{"formula": "XeF2 on dried a-SiO2, free OH density 1.4 × 10¹⁴ cm⁻², with strained, exposed Si", "case": "coverage 0.69 per nm², reacted: split into XeF (on O) and F (on Si), 1 Xe-F bond opened", "xc": "r2SCAN+rVV10", "remark": "this method missed its lab check; one small patch, and a learned potential made the glass; the surface is metastable, as it has a lower form; other products may be lower", "reactive adsorption energy from the gas (negative if exothermic) [eV]": -3.37}
{"formula": "atomic H adsorbed on Si(111), with one Cl on each top Si atom", "case": "coverage 0.87 per nm², reacted: HCl (with Cl from the surface, unbound)", "xc": "ωB97M-V//r2SCAN+rVV10", "remark": "not checked against measurements; other products may be lower", "reactive adsorption energy from the gas (negative if exothermic) [eV]": -0.53}
{"formula": "XeF2 on amorphous HfO2 with 6.7 OH/nm²", "case": "coverage 0.84 per nm², reacted: split into Xe (unbound) and 2 × F (on Hf), 2 Xe-F bonds opened", "xc": "RPBE-D3//r2SCAN+rVV10", "remark": "not checked against measurements; one small patch, and a learned potential made the glass; other products may be lower", "reactive adsorption energy from the gas (negative if exothermic) [eV]": -2.32}
{"formula": "ZnMe2 adsorbed on bare α-Al2O3(0001)", "case": "coverage 0.73 per nm², reacted: split into ZnCH3 (on O) and CH3 (on Al), 1 Zn-C bond opened", "xc": "rev-vdW-DF2//r2SCAN+rVV10", "remark": "not checked against measurements; other products may be lower", "reactive adsorption energy from the gas (negative if exothermic) [eV]": -1.77}
{"formula": "HF on clean Ta-terminated θ-TaN(0001)", "case": "coverage 1.12 per nm², reacted: split into F (on Ta) and H (on Ta), 1 F-H bond opened", "xc": "r2SCAN+rVV10", "remark": "this method missed its lab check; the surface is metastable, as it has a lower form", "reactive adsorption energy from the gas (negative if exothermic) [eV]": -3.89}
{"formula": "HBr adsorbed on hydroxylated bixbyite Y2O3(111) with 3.1 × 10¹⁴ bridging OH per cm²", "case": "coverage 0.52 per nm², reacted: split into Br (on Y) and H (on O), 1 Br-H bond opened", "xc": "rev-vdW-DF2//r2SCAN+rVV10", "remark": "not checked against measurements; other products may be lower", "reactive adsorption energy from the gas (negative if exothermic) [eV]": -2.73}
{"formula": "GaEt3 adsorbed on hydroxylated wurtzite ZnO(0001), with 5.6 bridging OH per nm²", "case": "coverage 0.92 per nm², reacted: split into GaC4H10 (on O) and C2H5 (on Zn), 1 Ga-C bond opened", "xc": "rev-vdW-DF2//r2SCAN+rVV10", "remark": "not checked against measurements; the slab has an unscreened polarization field; other products may be lower", "reactive adsorption energy from the gas (negative if exothermic) [eV]": -2.05}